DFT results

crystal & symmetry & system & functional & result & expt. \\
\hline
TiTaWO6 & P1 & - & r2SCAN+U & ΔH$_{f}$ -2.77 eV/atom & - \\
Na$_{5}$AuAs$_{2}$ & R$\bar{3}$m & start: r²SCAN & GW (G0W0 from r2SCAN) & theoretical band gap 1.36 eV & - \\
YRuZnH$_{6}$ & F$\bar{4}$3m & - & r²SCAN & ΔH$_{f}$ -0.29 eV/atom & - \\
Ac$_{2}$NiMnO$_{6}$ & P4/mmm & - & r2SCAN+U & average volume per atom 12.2 Å³/atom & - \\
Mn$_{3}$Co$_{5}$Al$_{2}$ & I4/m & - & r²SCAN & largest local moment 2.89 Bohr magnetons; μ_0M_s 1.24 T; absolute spin polarisation at the Fermi level 82 %; min(E$_{non}$-FM) − E$_{FM}$ 34 meV per magnetic atom & - \\
HfW$_{2}$O$_{8}$ & C2 & - & r2SCANh & average volume per atom 12.1 Å³/atom & - \\
BaSe$_{2}$ & C2/c & - & derived from diffusion Monte Carlo on cohesion (with LDA's fixed nodes, against r2SCAN) & DMC lowering of the cohesive energy -0.01 eV/atom & - \\
K2Sn2S5 & C2/c & - & GGA-PBE & density 3.14 g/cm^3; formation energy ΔE$_{cp}$ relative to the most competing phases -16 meV/atom; cohesive energy per atom 3.37 eV/atom & density 3.35 g/cm³ (monoclinic, X-ray) \\
orthorhombic KSCN & - & - & r2SCAN+rVV10 & density 2.00 g/cm^3; formation energy ΔE$_{cp}$ relative to the most competing phases 30 meV/atom; cohesive energy per atom 4.67 eV/atom & density 1.88 g/cm³ (298 K) \\
Rb3InP2 & Ibam & - & HSE & theoretical band gap 1.27 eV & - \\
Fe2TiO5 & C2/c & - & r2SCAN+U & magnetization M 0.00 μB per atom & - \\
Li2ZnB2O5 & P1 & - & HSE & theoretical E$_{g}$ (direct) 6.23 eV; density 3.05 g/cm^3; formation energy ΔE$_{cp}$ relative to the most competing phases 17 meV/atom & - \\
Sr2NbO3N & Cmc21 & - & r2SCANh & theoretical E$_{g}$ (direct) 2.30 eV; density 5.31 g/cm^3; formation energy ΔE$_{cp}$ relative to the most competing phases -21 meV/atom & - \\
FeRuF6 & R-3 & - & r²SCAN & largest local moment 3.90 Bohr magnetons; μ_0M_s 0.00 T; min(E$_{non}$-FM) − E$_{FM}$ -6 meV per magnetic atom & - \\
Na$_{2}$PdS$_{2}$ & Cmc2$_{1}$ & - & GGA-PBE & magnetization M 0.00 μB per atom & - \\
BeSbF$_{5}$ & P1 & - & r2SCAN+rVV10 & density 3.93 g/cm^3; formation energy ΔE$_{cp}$ relative to the most competing phases 19 meV/atom; cohesive energy per atom 4.51 eV/atom & - \\